DFT results

At the PBEsol level, ordered ZrSn₀.₅Ge₀.₅O₄ in I-42m, no. 121 shows a V/N of 10.9 Å3/atom.
According to PET-MAD-S 1.6 (machine-learned potential), InGa2P2As in Imm2 has a V/N of 22.8 Å3/atom.
At the PET-MAD-S 1.6 (machine-learned potential) level, Sc₅InN₆ in Cmmm, no. 65 shows a V/N of 11.5 Å3/atom.
According to PET-OMAD-S (machine-learned potential), L12 hafnium trialuminide has a V/N of 16.7 Å3/atom.